DFT results

r²SCAN predicts that CsIrS2 in R3m has an effective mass of electrons of 0.50 m_e.
AM05 predicts that HfZnMgO$_4$ in Cm, monoclinic has a calculated lowest direct bandgap of 3.272 eV.
PBEsol predicts that KH2PO3S in Cm (+1% biaxial strain in the (001) plane) (remark: doubtful) has a direction-averaged hole mass m$_h$ (harmonic mean) of 6.945 m_e.
GLLB-SC gives Zn$_5$CdSe$_4$Te$_2$ in P31m, trigonal (-0.8% isotropic strain within the (0001) plane) a direction-averaged hole mass m$_h$ (harmonic mean) of 0.279 m_e.
LDA gives CoNiCu4Al4 in Cm (at 1.5 GPa) an average DOS within approximately ±0.2 eV of the Fermi level of 0.515 states/eV per atom.
PET-OMat-S (machine-learned potential) gives Al$_2$AgS$_4$ in P-42m, tetragonal (+1.5% isotropic strain within the (001) plane) a volume per atom of 22.9 Å^3/atom.
r²SCAN predicts that Ti$_5$Zr$_2$C$_3$N$_4$ in R3m, rhombohedral (+2.4% isotropic strain within the (0001) plane) has a unit-cell parameter a of 3.186 angstrom, a lattice constant c of 52.38 angstrom, a ρ$_{calc}$ of 5.561 g cm⁻³, an average nearest-neighbor distance of 2.197 angstrom, a shortest bond length from Zr to its first coordination sphere of 2.257 angstrom and a maximum first-shell Zr–neighbour separation r$_{max}$ of 2.339 angstrom.
optPBE-vdW gives PdPt$_2$Co$_5$ in R3m, rhombohedral (ferromagnetic) a net magnetization of 1.19 μB per atom.
r²SCAN predicts that In$_8$W in I4/mmm, tetragonal has a ΔE$_f$ of 0.33 eV/atom.
MACE-MPA-0 (machine-learned potential) gives Ga$_4$InP$_5$ in Cm, monoclinic a frequency of the lowest Γ-point optical mode (negative values denote imaginary frequencies) of 69.27 cm⁻¹.
PBEsol gives RuPtCoAl3 in P4mm a calculated VBM–CBM gap of 0.00 eV.
HSEsol gives Al$_4$Ru$_5$Ti in P4/mmm, tetragonal an average DOS within approximately ±0.2 eV of the Fermi level of 0.443 states/eV per atom.
r²SCAN gives L12 Co$_3$Ta in Pm-3m, cubic (-3% uniaxial deformation along [111]) a unit-cell parameter a of 3.584 angstrom, a ρ$_{calc}$ of 12.91 g cm⁻³, an average nearest-neighbor distance of 2.503 angstrom, a shortest bond length from Ta to its first coordination sphere of 2.503 angstrom, a maximum first-shell Ta–neighbour separation r$_{max}$ of 2.566 angstrom and an average transverse strain of 0.715 %. In the lab, unstrained Co3Ta (α, Cu3Au type, Pm-3m) shows a = 3.647 Å (metastable phase, X-ray diffraction) and a density of 12.25 g/cm³ (X-ray density, metastable phase, X-ray diffraction).
vdW-DF3-opt1 predicts that ZnRu$_2$W in Fm-3m, cubic has an elastic tensor component C$_{44}$ of 132.6 GPa, a Poisson's ratio (Voigt–Reuss–Hill average) of 0.319, a longitudinal wave speed c$_L$ in a polycrystal of 5.682 km s⁻¹, an aggregate shear-wave velocity V$_S$ of 2.928 km s⁻¹ and a θ$_D$^el of 405.4 K.
HSE06 gives Cu$_2$Y$_2$S in P-6m2, hexagonal a calculated VBM–CBM gap of 0.00 eV.
r²SCAN predicts that La2Au6In in Fm-3m (on the lattice of Sr2Au6In) has an average nearest-neighbor distance of 2.868 angstrom and a La-site bond length averaged over the 12 nearest neighbours of 3.381 angstrom.
revPBE0 predicts that Cu2HgZrS2Te2 in C2 has a calculated lowest direct bandgap of 1.803 eV.
HSE06 gives Ba2GeO4 in I4/mmm a calculated VBM–CBM gap of 4.12 eV.
r²SCAN gives TlNaAs in C2/m, monoclinic a Tl-site bond length averaged over the 4 nearest neighbours of 3.076 angstrom.
PBEsol gives Ag$_4$Pd$_5$ in I4/m, tetragonal a calculated VBM–CBM gap of 0.00 eV.
PET-OMat-S (machine-learned potential) predicts that PbSrBa$_2$Te$_4$ in P2/m, monoclinic has a ΔE$_f$ of -1.43 eV/atom.
HSEsol predicts that AgLaSeSO$_8$ in P3m1, trigonal (+1.2% isotropic strain within the (0001) plane) has a calculated VBM–CBM gap of 4.74 eV.
r²SCAN predicts that Ti$_2$MgHfAs$_2$ in I4mm, tetragonal has a G$_H$ of 48.24 GPa, an E$_{Hill}$ of 126.8 GPa, an elastic tensor component C$_{11}$ of 135.1 GPa, an elastic tensor component C$_{12}$ of 88.96 GPa, an elastic tensor component C$_{13}$ of 97.43 GPa and an elastic tensor component C$_{33}$ of 214.4 GPa.
PBEsol predicts that CuNb$_2$ in I4/mcm, tetragonal (at the lattice parameters of Nb$_2$Pt) has a calculated VBM–CBM gap of 0.00 eV.